Compound	Symmetry	Theory	Effective mass of electrons [m_0]
C₆H₄Cl₂CuN₂S	P2₁/m	r2SCAN+rVV10	41.00